Calculated properties

formula; symmetry; theory; remark; average of the 6 shortest interatomic distances from the Na site [Å]
Cs2NaCoF6; #225; GGA-PBEsol; doubtful; 2.381